Q: What does LAK on r2SCAN geometries give for an O atom (bonded to 1 In, 2 Ga and 1 Zn at 1.90 to 2.31 Å) in low-density a-InGaZnO₄ model with ρ = 5.53 g·cm⁻³ (non-defective cell, melt-quench realization 2) (remark: such values missed their lab check; a learned potential made the glass)?
A: The quadrupole coupling C_Q of ¹⁷O is 2.58 MHz.